DFT results

formula & space group & case & functional & remark & result & experiment \\
\hline
Li$_{2}$FeIn$_{2}$O$_{5}$ (lithium iron indium oxide) & Cm, #8 & double counting: following, bands: pbesol, kelvin: 600 & PBEsol+DMFT at 600 K, paramagnetic & - & gap of the paramagnet by DMFT 1.2 eV; paramagnet's largest lasting local moment along one axis by DMFT 3.86 μB; largest instantaneous local moment along one axis by DMFT 3.88 μB & - \\
LiNiMnO$_{4}$ (lithium nickel manganese oxide) & Imma, #74 & double counting: following, bands: pbesol, kelvin: 600 & PBEsol+DMFT at 600 K, paramagnetic & - & gap of the paramagnet by DMFT 0.0 eV; paramagnet's largest lasting local moment along one axis by DMFT 2.92 μB; largest instantaneous local moment along one axis by DMFT 3.12 μB & - \\
BNiO$_{4}$Si & I$\bar{4}$, #82 & double counting: following, bands: r2scan, kelvin: 600 & r²SCAN+DMFT at 600 K, paramagnetic & - & gap of the paramagnet by DMFT 4.7 eV; paramagnet's largest lasting local moment along one axis by DMFT 0.97 μB; largest instantaneous local moment along one axis by DMFT 1.02 μB & - \\
CaTi2O4 & Cmcm & double counting: following, bands: pbesol, kelvin: 600 & PBEsol+DMFT at 600 K, paramagnetic & - & gap of the paramagnet by DMFT 0.0 eV; mass enhancement by DMFT 1.98; electronic heat capacity coefficient γ by DMFT, per formula unit 20.4 mJ/(mol K²); paramagnet's largest lasting local moment along one axis by DMFT 0.45 μB; largest instantaneous local moment along one axis by DMFT 1.33 μB & - \\
BNiS$_{7}$Y$_{3}$ & P6$_{3}$, #173 & double counting: following, bands: pbesol, kelvin: 600 & PBEsol+DMFT at 600 K, paramagnetic & - & gap of the paramagnet by DMFT 2.1 eV; paramagnet's largest lasting local moment along one axis by DMFT 1.70 μB; largest instantaneous local moment along one axis by DMFT 1.80 μB & - \\
Pr$_{3}$CoO$_{6}$ (praseodymium cobalt oxide) & Cmc2$_{1}$, #36 & double counting: following, kelvin: 600 & PBEsol+DMFT at 600 K, paramagnetic & 4f levels left out; 4f moments left out & gap of the paramagnet by DMFT 2.3 eV; paramagnet's largest lasting local moment along one axis by DMFT 3.70 μB; largest instantaneous local moment along one axis by DMFT 3.70 μB & - \\
NiAl$_{3}$O$_{5}$ (nickel aluminum oxide) & Pmmm, #47 & double counting: following, bands: r2scan, kelvin: 600 & r²SCAN+DMFT at 600 K, paramagnetic & - & gap of the paramagnet by DMFT 1.5 eV; paramagnet's largest lasting local moment along one axis by DMFT 1.02 μB; largest instantaneous local moment along one axis by DMFT 1.13 μB & - \\
NaY$_{2}$RuO$_{6}$ (sodium yttrium ruthenium oxide) & P2$_{1}$/c, #14 & double counting: following, bands: pbesol, kelvin: 600 & PBEsol+DMFT at 600 K, paramagnetic & - & gap of the paramagnet by DMFT 1.1 eV; paramagnet's largest lasting local moment along one axis by DMFT 2.37 μB; largest instantaneous local moment along one axis by DMFT 2.69 μB & - \\
RbNiO$_{2}$ (rubidium nickel oxide) & P$\bar{1}$, #2 & double counting: following, bands: r2scan, kelvin: 600 & r²SCAN+DMFT at 600 K, paramagnetic & - & gap of the paramagnet by DMFT 1.3 eV; paramagnet's largest lasting local moment along one axis by DMFT 0.97 μB; largest instantaneous local moment along one axis by DMFT 1.30 μB & - \\
CsNiO$_{2}$ (cesium nickel oxide) & Cmce, #64 & double counting: following, bands: pbesol, kelvin: 600 & PBEsol+DMFT at 600 K, paramagnetic & - & gap of the paramagnet by DMFT 2.3 eV; paramagnet's largest lasting local moment along one axis by DMFT 2.61 μB; largest instantaneous local moment along one axis by DMFT 2.67 μB & - \\
Ti$_{2}$O$_{3}$ (titanium oxide) & Pbcn, #60 & double counting: following, bands: r2scan, kelvin: 600 & r²SCAN+DMFT at 600 K, paramagnetic & - & gap of the paramagnet by DMFT 0.0 eV; paramagnet's largest lasting local moment along one axis by DMFT 0.64 μB; largest instantaneous local moment along one axis by DMFT 1.32 μB & Ti2O3 (R-3c): band gap 0.1 eV \\